Simulation summary

RPBE gives a trivalent carbon defect bonded to three silicon atoms near the interface of SiO2 on the polar faces of 4H-SiC (0.8 Å into the 4H-SiC from interface 2, the C face, (000-1), of 4H-SiC against SiO2, total charge 0, reaction: C-H + HCl → C-Cl + H2) (remark: one path at one site in one model; an end point may not be fully relaxed; the reactants have a lower arrangement; the products have a lower arrangement; not checked against measurements) a ΔE_rxn of 4.29 eV.

HISS gives a Si dangling bond (backed by two Si and one Ge, a centre of the Pb family) near the interface of SiO2 on strained Si0.5Ge0.5(001), lattice-matched in-plane to Si (0.9 Å into the Si0.5Ge0.5 from interface 1, total charge 0, reaction: Si• + HF → Si-F + H) (remark: one path at one site in one model; the released atom ends up bonded, not free; an end point may not be fully relaxed; the path dips below its end; not checked against measurements) a ΔE_rxn of 0.01 eV.

RPBE gives a near-interface Ge dangling-bond defect backed by one Ge and two Si at SiO2 on relaxed Si0.75Ge0.25(001) (1.4 Å into the Si0.75Ge0.25 from interface 1, total charge 0, reaction: Ge• + H2O → Ge-OH + H) (remark: one path at one site in one model; the released atom ends up bonded, not free; the products have a lower arrangement; not checked against measurements) a ΔE_rxn of 0.80 eV.

r2SCAN gives a regular Si-O bond near the interface of nitrided SiO2 on Si(001) (0.9 Å into the amorphous SiO2 from interface 1, total charge 0, reaction: among the atoms of Si-O + H2O, a step that breaks O-H and forms Si-O and O-H) (remark: one path at one site in one model; the reactants have a lower arrangement; not checked against measurements) a ΔE_rxn of 1.49 eV.

r2SCAN+rVV10 gives a regular bond between Si and O near the interface of HfO2/SiO2/Si(110) (1.0 Å into the amorphous SiO2 from interface 1, the upper (110) face of Si against SiO2, total charge 0, reaction: among the atoms of Si-O + H2, a step that breaks H-H and forms O-H and Si-H) (remark: one path at one site in one model; may include a change elsewhere in the stack; the reactants have a lower arrangement; not checked against measurements) a ΔE_rxn of 0.96 eV.